First-principles data

Calculations on a sheet of ZrPtSe4 (space group C2/m) (1 layer) with HSE06+D3 yield a mean NN distance of 2.564 Å, a distance between the outermost atomic planes of 3.384 Å, a lattice constant a of 3.728 Å and a b of 12.39 Å.
With PBEsol, we obtain for the (110) face of orthorhombic NiGe (d_slab = 5.8 Å) a mean NN distance of 2.260 Å, a slab thickness between the outermost nuclei of 5.197 Å and a minimum atomic pair distance r_min of 2.219 Å.
Calculations on the (110) surface of Nb5Te4 (space group I4/m) (21.8 Å film) with r2SCAN yield a mean NN distance of 2.790 Å, a slab thickness between the outermost nuclei of 19.75 Å and a minimum atomic pair distance r_min of 2.638 Å.
Calculations on the (001) face of BaIn (space group Cmcm, orthorhombic) (d_slab = 11.0 Å) with r2SCAN yield a mean NN distance of 3.351 Å, a slab thickness between the outermost nuclei of 9.995 Å and a minimum atomic pair distance r_min of 3.012 Å.